Computed values

1. YCrO4F in C2/m, Br substituting for O (site 1 of 3), 1 in 16: r²SCAN+rVV10 substitutional energy 1.93 eV
2. Au2CrPd3 in C2/m, #12, Mo_Cr, 1 out of 6: r²SCAN (remark: not the ground state; doubtful) substitutional energy 0.44 eV
3. antiperovskite AuORb3 in Pm-3m, #221, Cd_Au, 1 out of 7: PBEsol substitutional energy 0.87 eV
4. W2OF8 in C2/m, Ta substituting for W, 1 in 6: rVV10 substitutional energy -3.54 eV
5. Al6As5Sb in Pmm2, #25, Zn_Al (site 1 of 4), 1 out of 12: r²SCAN+rVV10 substitutional energy 1.11 eV
6. Ga3N2P in P3m1, #156, In_Ga (next to 1 N), 1 out of 12: PBEsol substitutional energy 1.68 eV
7. B2Ta in P-3m1, #164, Ga_Ta, 1 out of 18: r²SCAN substitutional energy 4.11 eV
8. Al4TaTi in I-4m2, #119, Sn_Al (next to 8 Al and 4 Ti), 1 out of 16: PBEsol substitutional energy 0.80 eV
9. ZnCrAlS4 in Imma, Si substituting for Al, 1 in 4: HSE06 substitutional energy 2.73 eV
10. kesterite Cu2GeTe4Zn, Sc_Zn, 1 out of 4: r²SCAN+rVV10 (remark: doubtful: it includes the strain energy of another functional's geometry) substitutional energy -0.94 eV
11. Al4MgO8Zn in R3m, #160, S_O (next to 2 Al, 1 Mg and 1 Zn), 1 out of 16: SevenNet-l3i5+D3(BJ) (machine-learned potential) substitutional energy 4.95 eV
12. As2Cd in I4_122, #98, Ru_Cd, 1 out of 8: r²SCAN substitutional energy 2.16 eV